Simulation summary

Q: What does hybrid DFT (HSE06) give for the (11-20) surface plane of ScYRb2S4 (P-3m1) (5.9 Å film)?
A: The calculated minimum direct energy gap is 2.673 eV.

Task: estimate the DFT (PBEsol) result for Pb2Mg2As2O8ClF (C2).
Answer: volume 14.5 Å^3/atom

Q: What does DFT (r2SCAN) give for Ca4Sr3Ba2 (C2/m)?
A: The ΔH_f is 0.03 eV/atom.

Task: estimate the r2SCAN+SOC result for the (001) surface plane of Sn2Ag4Ba3 (C2/m) (9.3 Å film) (remark: doubtful: it includes the strain energy of another functional's geometry).
Answer: surface energy σ 0.50 J/m2

Task: estimate the hybrid DFT (HSE06) result for Ti3PbO7 (P2_1/m).
Answer: calculated largest spacing between adjacent energy levels near the Fermi level 3.305 eV and calculated energy of the lowest unoccupied state relative to the highest occupied state 3.305 eV

Q: What does DFT (r2SCAN) give for substitutional vanadium on the Mo site in CsScMo2O8 (cesium scandium molybdate) (P-3m1) (1 in 6)?
A: The total magnetization of the cell is 1 μB and the largest single-site spin moment (m_max) is 0.423 μB.

Q: What does HISS give for the (10-10) surface plane of Al3MnY3Ge2 (P-62m) (11.9 Å film) (remark: not the ground state)?
A: The density of electronic states g(E) within roughly 0.2 eV on either side of the Fermi level is 0.359 states/eV per atom, the spin polarization P close to the Fermi level is -23.06 % and the largest single-site spin moment (m_max) is 3.945 μB.

Q: What does hybrid DFT (HSE06) give for BaMg2PtAg (Fmm2)?
A: The calculated E_gap is 0.00 eV.

Q: What does optB88-vdW give for Bi2Rb (Fd-3m) (remark: doubtful: the k-mesh, or the interpolation on it, may be too coarse)?
A: The density of electronic states g(E) within roughly 0.4 eV on either side of the Fermi level is 0.300 states/eV per atom.

Task: estimate the hybrid DFT (HSE06) result for a neutral Ta vacancy (site 1 of 3) in Ta6CrAlC4 (P-6m2) (48-atom cell, from the pure elements) (remark: doubtful: it includes the strain energy of another functional's geometry).
Answer: formation enthalpy 3.62 eV

Q: What does DFT (r2SCAN) give for Ga2InSc2N5 (C2/m) (remark: doubtful)?
A: The CBM effective mass is 1.35 m₀.

Task: estimate the hybrid DFT (HSE06) result for a neutral Ru vacancy (next to 3 Hf and 5 Sc) in Sc2HfRu3 (P-3m1) (36-atom cell).
Answer: density of electronic states g(E) within roughly 0.4 eV on either side of the Fermi level 0.436 states/eV per atom

Q: What does DFT (r2SCAN) give for C substituting for Se in 2H-TaSe2 (P63/mmc) (1 in 16) (remark: doubtful: it includes the strain energy of another functional's geometry)?
A: The ΔE_sub is 2.24 eV.

Task: estimate the hybrid DFT (HSE06) result for the (100) surface of Fe2Pd8Ag (C2/m) (6.6 Å film).
Answer: calculated E_gap 0.00 eV

Q: What does DFT (r2SCAN) give for Nb3TaTi4C8 (C2/m)?
A: The unit cell dimension a is 10.31 Å, the unit cell dimension b is 3.119 Å and the cell length c is 10.80 Å.

Q: What does HSE12s+SOC give for the (010) surface plane of Al2B2N3As (Cm) (4.0 Å film) (remark: doubtful: this k-mesh is coarse for a metal)?
A: The ionization energy is 5.11 eV.

Q: What does TASK give for substitutional Bi on the Ge site in Zn2GeSiN4 (I-4) (1 in 4)?
A: The total magnetization of the cell is 0.994 μB and the largest single-site spin moment (m_max) is 0.180 μB.

Q: What does HSE06+D3 give for an ultrathin sheet of TiCl2 (titanium dichloride) (Fmm2) (2 layers)?
A: The EA is 3.06 eV.

Q: What does r2SCAN+D3(BJ)-ATM give for the (100) surface plane of AgKSe (P4/nmm) (17.8 Å film)?
A: The EA is 2.80 eV.

Q: What does HISS give for a neutral missing Se atom (site 1 of 3) in a sheet of Ga5InTe3Se3 (36-atom cell) (remark: doubtful)?
A: The EA is 3.43 eV.

Q: What does PET-OMat-S (machine-learned potential) give for substitutional Co on the Ni site in In5Ni2Zr (C2/m) (1 in 8)?
A: The ΔE_sub is 0.52 eV.

Task: estimate the DFT (PBEsol) result for GaIn6N2As5 (Cm) (remark: doubtful: it relaxed to a cell whose proportions differ from the given one's by over 8%).
Answer: density of electronic states g(E) within roughly 0.4 eV on either side of the Fermi level 0.119 states/eV per atom

Task: estimate the r2SCAN+rVV10 result for the (101) surface plane of Cu4Ni2Ca (I4/mmm) (3.8 Å film) (remark: doubtful).
Answer: density of electronic states g(E) within roughly 0.2 eV on either side of the Fermi level 0.644 states/eV per atom

Q: What does hybrid DFT (HSE06) give for substitutional Sr on the Ti site in AlB2-type titanium diboride (P6/mmm) (1 in 8)?
A: The ΔE_sub is 7.66 eV.